the reaction CCHCHCHCHO* → CCHCHCHCO* + H* on Rh(211)
functional: optB88-vdW//rev-vdW-DF2
remark: not checked against measurements
reaction energy with each species adsorbed separately: -0.28 eV

cyclo[CCHCH(O)CHCHCH]_ads → cyclo[CCCH(O)CHCHCH]_ads + H_ads at the ruthenium (10-15) surface
functional: r²SCAN+rVV10//rev-vdW-DF2
remark: not checked against measurements
reaction energy with each species adsorbed separately: -0.53 eV

carbon-depositing step CNH2* → NH2* + C* on the (111) face of molybdenum
functional: r²SCAN+rVV10//rev-vdW-DF2
remark: not checked against measurements
reaction energy with each species adsorbed separately: -0.70 eV

bare copper(111), reaction [CH3O3S]* + HfCp(NMe2)3 → NMe2* + [CH3O3S]Hf(C5H5)(NMe2)2* (HfCp(NMe2)3 = (cyclopentadienyl)tris(dimethylamido)hafnium) at a full inhibitor layer of methanesulfonic acid (bound by MeSO3H → CH3SO3* + ½ H2; 5.4 per nm²), less one molecule per cell,, 1.48 nm² cell
functional: rev-vdW-DF2//r²SCAN+rVV10
remark: not checked against measurements; the reference layer relaxed to a lower form
E(adsorbed products) − E(separated reactants): -0.31 eV

*CHCHCCCH2CHC → *CCHCH2CCCHC + *H over Ir(111)
functional: rev-vdW-DF2
remark: not checked against measurements
reaction energy with each species adsorbed separately: 0.27 eV

amorphous HfO2 surface with an OH density of 6.7 nm⁻², reaction [C4H9O3P]H* + Hf(NEtMe)4 → [C4H9O3P]Hf(NEtMe)3* + HNEtMe (Hf(NEtMe)4 = tetrakis(ethylmethylamido)hafnium) at a full inhibitor layer of butylphosphonic acid (bound by BuPO3H2 + OH* → PC4H10O3* + H2O; 3.3 per nm²), less one molecule per cell,, 1.19 nm² cell
functional: ωB97M-V//r²SCAN+rVV10
remark: not checked against measurements; one patch of a glass that a learned potential made; other bonds change too
E(adsorbed products) − E(separated reactants): -1.39 eV

amorphous phase of SiO2, reaction Si-O + HBr → Si-Br + H-O of one molecule with one Si-O bond, at one 1.64 Å bond picked for a low transition state, with the attacked Si bonded to 4 O, and the leaving O to 2 Si at an angle of 128° to the bond
functional: rev-vdW-DF2 on r²SCAN+rVV10 geometries
remark: the same calculation in r2SCAN+rVV10 missed its lab check on reaction energies; a learned potential made the glass
Δ_rE relative to the infinitely separated molecule and glass, negative if exoergic: 0.10 eV

the reaction SiBr* → Br* + Si* on Si-terminated tetragonal WSi2(112)
functional: optB88-vdW//rev-vdW-DF2
remark: not checked against measurements
reaction energy with each species adsorbed separately: -0.50 eV